{"compound": "unsaturated bond on a Ga atom bonded to three N atoms, close to the interface of Al2SiO5 on GaN(0001)", "system": "0.9 Å into the GaN from interface 1, the Ga face, (0001), of GaN against Al2SiO5, total charge 0, reaction: among the atoms of Ga• + H2, a step that breaks H-H and forms Ga-H", "method": "r2SCAN+rVV10", "remark": "one path at one site in one model; not checked against measurements", "EIS − E(DB⁰) − E(H2, gas) [eV]": 0.92}